Calculated properties

Nb₆Mo in C2/m, (1 0 0) facet, film 15.3 angstroms in thickness | hybrid DFT (HSE06) | DOS near E_F (about ±0.2 eV): 0.947 states/eV per atom
InSn₃Bi in P2₁/m, (0 0 1) facet, film 8.7 angstroms in thickness | DFT (LDA) | DOS near E_F (about ±0.2 eV): 0.547 states/eV per atom
TiCu₃ in P6₃/mmc | DFT (PBEsol) | DOS near E_F (about ±0.2 eV): 0.983 states/eV per atom | Voigt–Reuss–Hill shear modulus: 40.40 GPa | Hill Young's modulus E_H: 111.6 GPa | C11: 196.1 GPa | C12: 158.0 GPa | C13: 104.1 GPa
MoRuAl₄ in Cmmm, (1 0 0) facet, film 4.5 angstroms in thickness | DFT (r2SCAN) | DOS near E_F (about ±0.2 eV): 0.799 states/eV per atom
Co₂Pt₂Cu in Imm2, (1 1 0) facet, film 6.4 angstroms in thickness | HISS (remark: doubtful: the run may have ended in a false, metastable or unconverged electronic or spin state) | DOS near E_F (about ±0.2 eV): 0.250 states/eV per atom | spin polarization near the Fermi level: -14.77 % | highest spin moment of any atom: 2.468 Bohr magnetons
Mg₂PdSn₂ in I4₁/amd, (0 0 1) facet, film 19.6 angstroms in thickness | DFT (r2SCAN) | DOS near E_F (about ±0.2 eV): 0.316 states/eV per atom
SrMgPd2Ga in I-4m2 | mBEEF | DOS near E_F (about ±0.2 eV): 0.442 states/eV per atom
NiAgCu₂ in I4/mmm, (1 0 0) facet, film 5.6 angstroms in thickness | TM (remark: doubtful) | DOS near E_F (about ±0.2 eV): 0.589 states/eV per atom
TiPdZn₂ in F4̄3m, (1 1 0) facet, film 10.8 angstroms in thickness | r²SCAN+SOC | DOS near E_F (about ±0.2 eV): 0.544 states/eV per atom
MgAg₄Al₂ in R3̄m | hybrid DFT (HSE06) | DOS near E_F (about ±0.2 eV): 0.231 states/eV per atom
ErPdAsP in P4/nmm, (1 0 0) facet, film 3.9 angstroms in thickness | EV93 (remark: doubtful) | DOS near E_F (about ±0.2 eV): 1.721 states/eV per atom
Hf₄MnFe₃ in P4/mmm, (1 1 0) facet, film 11.0 angstroms in thickness | DFT (PBEsol) | DOS near E_F (about ±0.2 eV): 0.799 states/eV per atom | spin polarization near the Fermi level: -42.51 % | highest spin moment of any atom: 2.760 Bohr magnetons
YAgAl in P6̄m2 | OFR2 | DOS near E_F (about ±0.2 eV): 0.482 states/eV per atom
Sr₂InSn in Fm3̄m, (1 1 0) facet, film 5.6 angstroms in thickness | hybrid DFT (HSE06) (remark: doubtful) | DOS near E_F (about ±0.2 eV): 0.608 states/eV per atom
VPd₆Cu₅ in Cmmm, (0 1 0) facet, film 11.7 angstroms in thickness | DFT (r2SCAN) | DOS near E_F (about ±0.2 eV): 0.504 states/eV per atom
Ti₃CuZn₂ in P4/mmm, (1 1 0) facet, film 7.8 angstroms in thickness | hybrid DFT (HSE06) | DOS near E_F (about ±0.2 eV): 0.872 states/eV per atom